With r2SCAN+rVV10, we obtain for the reaction HfCp2Me2 → C12H15Hf* + H* (by C-H scission; HfCp2Me2 = bis(cyclopentadienyl)dimethylhafnium) at a full inhibitor layer of 3-hexyne (bound by hexyne → C6H9* + ½ H2; 3.2 per nm²), less one molecule per cell, on clean Ru(0001) (supercell area of 1.57 nm²) a reacting C-H distance at the transition state of 1.59 Å, a reacting H-Ru distance at the transition state of 1.69 Å and a reacting C-Ru distance at the transition state of 2.15 Å.
Calculations on the reaction Hf(NMe2)4 → C8H23HfN4* + H* (by C-H scission; Hf(NMe2)4 = tetrakis(dimethylamido)hafnium) at a full inhibitor layer of phenol (bound by phenol → C6H5O* + ½ H2; 2.7 per nm²) on clean W(110) (supercell area of 1.48 nm²) with r2SCAN+rVV10 yield a reacting C-H distance at the transition state of 1.78 Å, a reacting H-W distance at the transition state of 1.97 Å and a reacting C-W distance at the transition state of 3.24 Å.